1. InAl3As3Sb in P3m1, (11-20) surface, 10.4 Å film: HSE06 calculated smallest direct gap 1.832 eV
2. Mo4Ni3 in Cmmm, Pb_Mo center (15-fold site), 1 in 16: N12 density of states within about 0.4 eV of the Fermi level 1.148 states/eV per atom
3. TaWCo4 in P-3m1, (10-10) surface plane, 4.0 Å film: AM05 density of states within about 0.2 eV of the Fermi level 1.313 states/eV per atom, spin polarisation near the Fermi level -11.60 %, largest spin moment on one atom 0.924 μB
4. KHI2 in I4/mcm: PBEsol (remark: without LO-TO splitting) highest zone-center phonon frequency 942 cm⁻¹
5. PdAuIn2 in Fm-3m, (110) surface, 4.7 Å film: r2SCAN+rVV10 work function 4.50 eV
6. CaCo2SiGe in I4mm, As_Si center, 1 in 5: PBEsol density of states within about 0.4 eV of the Fermi level 0.547 states/eV per atom
7. CrAu6In in P4/mmm, Fe_Cr center, 1 in 4: r2SCAN+rVV10 (remark: not the ground state; doubtful: the run may have ended in a false, metastable or unconverged electronic or spin state) density of states within about 0.4 eV of the Fermi level 0.391 states/eV per atom, spin polarisation near the Fermi level -4.73 %
8. Ge2Si3C3 in Amm2, neutral Vac_C center (site 2 of 2), 32-atom cell, from the pure elements: LDA (remark: doubtful: it includes the strain energy of another functional's geometry) formation energy 1.00 eV